First-principles data

hybrid DFT (HSE06) gives a pair made of an aluminum-for-hafnium substitution and an oxygen vacancy in monoclinic HfZrO$_{4}$ (hafnium zirconium oxide) (space group #7) (an ordered alloy, in its lowest form at each charge) (remark: the supercell may bias an open shell's anisotropy; not checked against measurements) a lowest principal value of the elastic dipole (positive if it expands the crystal) (charge 0) of -16.3 eV, a middle principal value of the elastic dipole (positive if it expands the crystal) (charge 0) of -10.6 eV and a highest principal value of the elastic dipole (positive if it expands the crystal) (charge 0) of -1.8 eV.

DFT (r2SCAN) predicts that an O atom (bonded to 1 In, 1 Ga and 1 Zn at 1.84 to 2.04 Å) in amorphous InGaZnO4 of low density (5.53 g/cm³) (defect-free, quenched sample 8) (remark: such values missed their lab check; a learned potential made the glass) has a quadrupole coupling C_Q of ¹⁷O of 5.52 MHz and a field-gradient asymmetry η of 0.54.

RPBE//rev-vdW-DF2 gives the reaction CH2C(CH)CH2* → CH2C(C)CH2* + H* on Ru(10-11) (remark: not checked against measurements) a reaction energy (each species adsorbed separately) of -0.59 eV.

DFT (r2SCAN) predicts that interstitial Ta in diamond-cubic Ge (space group Fd-3m) (remark: this charge state isn't settled) has a Bader charge of the Ta atom (defect charge +2) of 1.03 e.

r2SCAN+rVV10//rev-vdW-DF2 predicts that the reaction CH$_{3}$CH$_{2}$C(O)CHCHC* + O* → CH$_{3}$CHC(O)CHCHC* + OH* on the Rh(211) surface (remark: the same calculation in rev-vdW-DF2 missed its lab check; the slab's lower magnetic state isn't used) has an activation barrier from the separately adsorbed reactants of 1.12 eV.

harmonic transition-state theory on RPBE//rev-vdW-DF2 gives breakdown of Mo(PF$_{2}$)$_{2}$(PF$_{3}$)$_{2}$ already adsorbed on molybdenum (110) into Mo(PF$_{2}$)$_{2}$(PF$_{3}$)* and PF$_{3}$* (remark: only an estimate, as no saddle converged) a log10 of the forward rate constant in s⁻¹ (200 °C) of 6.2, a log10 of the forward rate constant in s⁻¹ (300 °C) of 7.5 and a log10 of the forward rate constant in s⁻¹ (400 °C) of 8.5.

DFT (r2SCAN) gives O vacancy with added F near the amorphous Al$_{2}$O$_{3}$/amorphous In$_{3}$GaZn$_{2}$O$_{8}$ interface (0.4 Å into the amorphous Al2O3 from interface 2) (remark: one site in one model; a nearby site is lower; a lower state of another sort isn't counted; includes a wider rearrangement of the stack; a lower structure may be missing; not checked against measurements) a passivation reaction energy (negative if exothermic) exchanging atoms with F2 molecules (Fermi level at mid-gap of amorphous In3GaZn2O8) of -3.87 eV and a passivation reaction energy (negative if exothermic) from HF, releasing 1/2 H2 (Fermi level at mid-gap of amorphous In3GaZn2O8) of -1.05 eV.

DFT (PBEsol) predicts that interstitial Mn in diamond cubic Si (space group Fd-3m) (in the lowest form on its migration path) (remark: the same calculation in r2SCAN missed its lab check) has a lowest principal value of the elastic dipole (positive if it expands the crystal) (charge +1, Fermi level at the valence band top) of 1.5 eV, a middle principal value of the elastic dipole (positive if it expands the crystal) (charge +1, Fermi level at the valence band top) of 1.5 eV and a highest principal value of the elastic dipole (positive if it expands the crystal) (charge +1, Fermi level at the valence band top) of 2.1 eV.